With DFT (PBE), we obtain for CoNiSi2 (P4/mmm, #123) (keeping the CoPdSi2 lattice) a density of electronic states g(E) within roughly 0.2 eV on either side of the Fermi level of 0.636 states/eV per atom, an avg. Fermi velocity v_F of 3.825 10⁵ m/s, a spin polarization near E_F of -35.64 % and a largest local spin magnetic moment μ_spin of 0.463 Bohr magnetons. Calculations on TaV3N4 (R-3m, #166) (pressure: 1.5 GPa) with DFT (PBEsol) yield a density of electronic states g(E) within roughly 0.2 eV on either side of the Fermi level of 0.748 states/eV per atom. With DFT (PBE), we obtain for PbRuO3 (Pm-3m, #221) a density of electronic states g(E) within roughly 0.2 eV on either side of the Fermi level of 0.474 states/eV per atom, a spin polarization near E_F of -12.56 % and a largest local spin magnetic moment μ_spin of 0.993 Bohr magnetons. Calculations on Cd2InN (Cmcm) with DFT (PBEsol) yield a density of electronic states g(E) within roughly 0.2 eV on either side of the Fermi level of 0.265 states/eV per atom. Calculations on IrPt2NiSi4 (Pm) (-4.5% biaxial strain in the (001) plane) with DFT (PBE) yield a density of electronic states g(E) within roughly 0.2 eV on either side of the Fermi level of 0.273 states/eV per atom. Calculations on MgCuZn (Imma, #74) (ε_biax = -0.8% in the (001) plane) with DFT (PBEsol) yield a density of electronic states g(E) within roughly 0.2 eV on either side of the Fermi level of 0.235 states/eV per atom, a strain energy of 1.059 meV atom⁻¹ and an average in-plane stress (tensile positive) of -1.411 GPa. With DFT (PBE), we obtain for BaSrNiSbO6 (F-43m, #216) (keeping the BaSrNiBiO6 lattice) (remark: doubtful) a density of electronic states g(E) within roughly 0.2 eV on either side of the Fermi level of 0.199 states/eV per atom. With DFT (LDA), we obtain for Zr2FeBiTe2 (P-4m2) a density of electronic states g(E) within roughly 0.2 eV on either side of the Fermi level of 0.896 states/eV per atom, a spin polarization near E_F of -22.38 % and a largest local spin magnetic moment μ_spin of 2.192 Bohr magnetons. Measurements on Pt (Fm-3m) find a shear modulus of 61 GPa (polycrystal, 291 K, pure, cast), a Young's modulus of 167 GPa (thin rod), a C11 of 346.7 GPa (fcc, 298 K) and a C12 of 251 GPa (cubic, single crystal, 298 K). Calculations on Pt (platinum) with DFT (PBEsol) yield a density of electronic states g(E) within roughly 0.2 eV on either side of the Fermi level of 1.789 states/eV per atom, an avg. Fermi velocity v_F of 4.355 10⁵ m/s, an isotropic shear modulus μ (Hill approximation) of 66.12 GPa, a VRH-averaged elastic modulus E of 184.5 GPa, a C11 of 360.7 GPa and a C12 of 258.1 GPa. With AM05, we obtain for LaTi2SbO6 (Cm, #8) (pressure: 8 GPa) a density of electronic states g(E) within roughly 0.2 eV on either side of the Fermi level of 0.175 states/eV per atom. With DFT (LDA), we obtain for NiAl2 (P-3m1, #164) (ε_biax = +1% in the (0001) plane) a density of electronic states g(E) within roughly 0.2 eV on either side of the Fermi level of 0.425 states/eV per atom. With AM05, we obtain for a sheet of CoTe2 (+1% biaxial strain in its plane) a density of electronic states g(E) within roughly 0.2 eV on either side of the Fermi level of 0.786 states/eV per atom, a strain energy of 1.873 meV atom⁻¹ and a mean in-plane stress (σ_xx + σ_yy)/2 (negative in compression) of 0.722 N/m. Calculations on rock-salt ZrN (Fm-3m) (+1% uniaxial strain along [110]) with PW91 yield a density of electronic states g(E) within roughly 0.2 eV on either side of the Fermi level of 0.336 states/eV per atom, an avg. Fermi velocity v_F of 10.12 10⁵ m/s, a strain energy of 1.088 meV atom⁻¹ and a uniaxial stress σ (positive in tension) of 3.075 GPa. With PBE+SOC, we obtain for Li2F (P-3m1, #164) (keeping the Ag2F lattice) a density of electronic states g(E) within roughly 0.2 eV on either side of the Fermi level of 0.141 states/eV per atom. With LAK, we obtain for InBSb2 (R3m) (at 3 GPa) a density of electronic states g(E) within roughly 0.2 eV on either side of the Fermi level of 0.141 states/eV per atom. With DFT (PBE), we obtain for CoAuCu2Zn4 (Pmmm, #47) a density of electronic states g(E) within roughly 0.2 eV on either side of the Fermi level of 0.469 states/eV per atom. Calculations on Li2AuSn (F-43m) (at 3 GPa) with DFT (PBEsol) yield a density of electronic states g(E) within roughly 0.2 eV on either side of the Fermi level of 0.240 states/eV per atom, an avg. Fermi velocity v_F of 10.86 10⁵ m/s, a direction-averaged Drude plasma frequency of 6.904 eV and a ρ × λ (directional average) of 11.57 10⁻¹⁶ Ω m². With DFT (LDA), we obtain for Nb2MnB2 (P4/mbm, #127) a density of electronic states g(E) within roughly 0.2 eV on either side of the Fermi level of 0.583 states/eV per atom, a spin polarization near E_F of 19.66 % and a largest local spin magnetic moment μ_spin of 0.315 Bohr magnetons. With DFT (PBEsol), we obtain for Hf2ZrNb2N5 (R3m, #160) (uniaxial strain ε = +3.6% along [11-20]) a density of electronic states g(E) within roughly 0.2 eV on either side of the Fermi level of 0.340 states/eV per atom, a strain energy of 14.34 meV atom⁻¹ and a uniaxial stress σ (positive in tension) of 11.51 GPa. With DFT (PBEsol), we obtain for SrInBi (P6_3/mmc, #194) (keeping the SrAgBi lattice) a density of electronic states g(E) within roughly 0.2 eV on either side of the Fermi level of 0.582 states/eV per atom. With DFT (LDA), we obtain for TiN (titanium(III) nitride) (uniaxial strain ε = +1% along [111]) a density of electronic states g(E) within roughly 0.2 eV on either side of the Fermi level of 0.425 states/eV per atom and an avg. Fermi velocity v_F of 6.992 10⁵ m/s. Calculations on Ti3Al (trititanium aluminide) (I4/mmm, #139) with DFT (PBE) yield a density of electronic states g(E) within roughly 0.2 eV on either side of the Fermi level of 1.063 states/eV per atom and an avg. Fermi velocity v_F of 2.056 10⁵ m/s. With DFT (r2SCAN), we obtain for Mo6AlSi (Pm-3, #200) a density of electronic states g(E) within roughly 0.2 eV on either side of the Fermi level of 0.490 states/eV per atom. Calculations on ordered NiGe0.25Si0.75 (R3, #146) (ε_biax = -0.5% in the (0001) plane) with DFT (PBE) yield a density of electronic states g(E) within roughly 0.2 eV on either side of the Fermi level of 0.363 states/eV per atom, a strain energy of 0.501 meV atom⁻¹ and an average in-plane stress (tensile positive) of -1.197 GPa. With rev-vdW-DF2, we obtain for PtTe2 (platinum ditelluride) (P-3m1, #164) (uniaxial strain ε = +2% along [0001]) a density of electronic states g(E) within roughly 0.2 eV on either side of the Fermi level of 0.437 states/eV per atom, an avg. Fermi velocity v_F of 5.508 10⁵ m/s, a strain energy of 1.156 meV atom⁻¹ and a uniaxial stress σ (positive in tension) of 0.708 GPa. With DFT (LDA), we obtain for Co6IrNi (P-6m2, #187) a density of electronic states g(E) within roughly 0.2 eV on either side of the Fermi level of 1.060 states/eV per atom, a spin polarization near E_F of -14.33 % and a largest local spin magnetic moment μ_spin of 1.562 Bohr magnetons. With AM05, we obtain for fluorite-type yttrium(II) hydride a density of electronic states g(E) within roughly 0.2 eV on either side of the Fermi level of 0.226 states/eV per atom and an avg. Fermi velocity v_F of 6.375 10⁵ m/s. Calculations on AgGeAs (P42/mmc) with DFT (PBE) (remark: doubtful) yield a density of electronic states g(E) within roughly 0.2 eV on either side of the Fermi level of 0.252 states/eV per atom. Calculations on CoAl7 (Pmmm, #47) (ε_biax = +1% in the (001) plane) with DFT (r2SCAN) yield a density of electronic states g(E) within roughly 0.2 eV on either side of the Fermi level of 0.330 states/eV per atom. Calculations on Cd4As2S (P3m1, #156) with LAK yield a density of electronic states g(E) within roughly 0.2 eV on either side of the Fermi level of 0.056 states/eV per atom. With AM05, we obtain for Mo2Co (Fm-3m) a density of electronic states g(E) within roughly 0.2 eV on either side of the Fermi level of 1.281 states/eV per atom. Calculations on Hf4ZrN5 (I4/m) (+1.6% biaxial strain in the (001) plane, other dimensions held) with DFT (PBEsol) yield a density of electronic states g(E) within roughly 0.2 eV on either side of the Fermi level of 0.316 states/eV per atom, a strain energy of 12.61 meV atom⁻¹ and an average in-plane stress (tensile positive) of 10.77 GPa.